{"formula": "Pb3CGe2", "sg": "I-4m2", "xc": "LDA", "lowest optical phonon at the zone centre (negative if imaginary) [cm⁻¹]": 32.60}